First-principles data

Compound, Symmetry, Case, Method, Remark, Result, lab value
AgCuPtS2, P21/c, -, r2SCAN+rVV10, -, mass per unit volume 7.89 g/cm3; formation energy with respect to competing phases 177 meV/atom; cohesive energy (E_coh) 4.06 eV/atom, -
AgCuRhTiO4, "Cm, No. 8", -, r2SCAN+U, -, net spin moment 0.01 Bohr magnetons per atom, -
Cu3WSe5 (copper tungsten selenide), "P3, No. 143", -, r2SCAN+rVV10, -, mass per unit volume 7.00 g/cm3; formation energy with respect to competing phases 31 meV/atom; cohesive energy (E_coh) 4.11 eV/atom; density of states at the Fermi level 0.55 per eV per atom, -
Te2S5, C2, -, r2SCAN+rVV10, -, mass per unit volume 3.36 g/cm3; formation energy with respect to competing phases 52 meV/atom; cohesive energy (E_coh) 2.86 eV/atom, -
ZnSeF6, P-31c, -, r2SCAN+rVV10, -, mass per unit volume 3.88 g/cm3; formation energy with respect to competing phases 13 meV/atom; cohesive energy (E_coh) 3.33 eV/atom, -
Ag5(HF2)2F8, C2/m, -, DFT (r2SCAN), -, V/N 12.9 Å^3/atom, -
FeCo5In2N2 (iron cobalt indium nitride), "I4/mmm, No. 139", -, DFT (r2SCAN), -, V/N 11.3 Å^3/atom, -
MnFe3B3 (manganese iron boride), "Pnma, No. 62", "double counting: fixed, bands: pbesol, kelvin: 600", "PBEsol+DMFT at 600 K with a fixed double counting, paramagnetic", -, energy gap from paramagnetic DMFT 0.0 eV; long-time local moment from DMFT 2.02 μB; DMFT instantaneous local magnetic moment 2.66 μB, -
NiTi2NbN5, R3m, -, DFT (r2SCAN), -, net spin moment 0.00 Bohr magnetons per atom, -
LuSiBr6, "P-31m, No. 162", -, r2SCAN+rVV10, -, E_f -1.44 eV/atom, -
BaTiP2 (barium titanium phosphide), "P-3m1, No. 164", -, DFT (r2SCAN), -, E_f -0.97 eV/atom, -
ZrNbMoN5, C2/m, -, DFT (r2SCAN), -, V/N 13.3 Å^3/atom, -
TlNdTe2 (thallium neodymium telluride), "R-3m, No. 166", -, hybrid DFT (HSE06), 4f levels left out, calculated band gap 0.93 eV, -
WRe3C4 (tungsten rhenium carbide), "P-6m2, No. 187", -, DFT (r2SCAN), -, net spin moment 0.00 Bohr magnetons per atom, -
Fe2Ti8O19 (iron titanium oxide), "P-1, No. 2", -, r2SCAN+U, -, bulk modulus 217 GPa, -
RbFe2S3 (rubidium iron sulfide), "Cmcm, No. 63", -, r2SCAN+rVV10, -, mass per unit volume 3.52 g/cm3; formation energy with respect to competing phases -43 meV/atom; cohesive energy (E_coh) 4.24 eV/atom, -
In2TaO5 (indium tantalum oxide), "C2/c, No. 15", -, DFT (r2SCAN), -, net spin moment 0.00 Bohr magnetons per atom, -
intermetallic Cs15Au16(001), "Pmm2, No. 25", -, DFT (r2SCAN), -, surface formation energy 0.11 J m⁻², -
Ba2Ru2ZnSb4 (barium ruthenium zinc antimonide), "P-1, No. 2", -, DFT (r2SCAN), -, calculated band gap 0.00 eV, -
ScMoO4 (scandium molybdenum oxide), "Pbcn, No. 60", -, r2SCAN+U, -, calculated direct band gap 1.22 eV, -
Sn3Si (tin silicide), "P-1, No. 2", -, DFT (r2SCAN), -, V/N 31.1 Å^3/atom, -
K4Fe3GaO8 (potassium iron gallium oxide), "Cc, No. 9", -, r2SCAN+U, -, net spin moment 0.00 Bohr magnetons per atom, -
intermetallic MgGaBi, "P3m1, No. 156", -, r2SCAN+rVV10, -, E_f 0.03 eV/atom, -
Rh2PdSi3 (rhodium palladium silicide), "P2_1/c, No. 14", -, DFT (r2SCAN), -, E_f -0.77 eV/atom, -
V4Pt5Te2, P-3m1, -, "the learned potential PET-OMATPES, at its own relaxed structure and not DFT's", -, "equilibrium volume predicted by a machine-learned interatomic potential 19.25 Å^3/atom; MLIP formation energy (MLIP-relaxed structures) -0.415 eV/atom; formation energy with respect to competing phases, with relaxations and energies from the same ML interatomic potential 185 meV/atom", -
Na15CaIn4O9F11, "Pm, No. 6", -, DFT (r2SCAN), -, V/N 12.3 Å^3/atom, -
GeSb2Se6, "P2, No. 3", no spin, r2SCAN+rVV10, -, V/N 27.2 Å^3/atom, -
Au2SbO3, "P-1, No. 2", -, r2SCAN+rVV10, -, mass per unit volume 11.53 g/cm3; formation energy with respect to competing phases 121 meV/atom; cohesive energy (E_coh) 3.94 eV/atom; density of states at the Fermi level 0.06 per eV per atom, -
intermetallic PaFe2, "Fd-3m, No. 227", -, DFT (r2SCAN), -, bulk modulus 129 GPa, -
intermetallic Nb3Ru, "Pm-3n, No. 223", -, DFT (r2SCAN), -, net spin moment 0.00 Bohr magnetons per atom, -
skutterudite CoAs3(301), "Im-3, No. 204", no spin, DFT (r2SCAN), may be polar, surface formation energy 1.32 J m⁻², -
γ-CuI, -, -, DFT (r2SCAN), -, bulk modulus 44 GPa, bulk modulus = 35.5 GPa